In0.625Ga0.375P/AlP0.375Sb0.625 on InP(001) by HSE06 + SOC → electron barrier from the first layer into the second layer 0.377 eV, hole barrier from the first layer into the second layer -0.328 eV, calculated band gap of the first layer 1.33 eV, calculated band gap of the second layer 1.38 eV
indium monoselenide (0001) [R3m] on a magnesium heptaboride (001) [Imma] substrate by r2SCAN+rVV10 → work of separation 0.340 J/m2, shortest film–substrate distance 2.80 angstrom, interface dipole barrier 0.161 eV
P63/mmc BN(0001) on Pmc21 AlGaN2(010) [wurtzite (10-10)] by r2SCAN+rVV10 → work of separation 0.438 J/m2, shortest film–substrate distance 1.69 angstrom, interface dipole barrier 0.0418 eV
P42/mnm IrO2(110) on P21/c La2SiO5(010) by r2SCAN+rVV10 (remark: this method failed a lab check: work of separation) → work of separation 1.65 J/m2
Ta₃Y gate on hafnium oxide by r2SCAN with HSE06 band edges (remark: a learned potential made the glass; doubtful) → φ_Bp 4.50 eV
Nb₃Au(100) [Pm-3n] on a GST(0001) [P-3m1] substrate, fit 2 by r2SCAN+rVV10 → shortest film–substrate distance 2.75 angstrom, interface dipole barrier -1.00 eV
I4/mmm CaO2(001) on P42/mnm GeO2(100) by r2SCAN+rVV10 → work of separation 0.270 J/m2, shortest film–substrate distance 2.65 angstrom, interface dipole barrier -0.126 eV
lanthanum dihydride (110) [Fm-3m] on a rubidium chloride (110) [Fm-3m] substrate by r2SCAN+rVV10 (remark: this method failed a lab check: work of separation) → work of separation 0.422 J/m2